[HSE06 on r2SCAN geometries] reduced-density amorphous InGaZnO₄ (ρ = 5.53 g cm⁻³), O atom (bonded to 3 In; 2.63 Å from the defect) at an O vacancy holding one H (charge -1; as H on metal; the missing O was bonded to 2 In and 1 Zn; nearest metals Zn at 1.7 Å, In at 1.7 Å, In at 2.3 Å, Zn at 3.2 Å and In at 3.3 Å) (remark: such values missed their lab check; a learned potential made the glass; metals trap two of the electrons, and in HSE06 such forms are almost never as stable as charge +1; the sign means little, as η is near 1): quadrupole coupling C_Q of ¹⁷O = 3.63 MHz